Simulation summary

| Compound | Space group | Method | Atomic volume [A^3/atom] |
|---|---|---|---|
| CsVTe₂ | C2/c | r²SCAN+rVV10 | 39 |
| Li₃Yb₃BiSb₂ | P-62m | DFT-r2SCAN | 25 |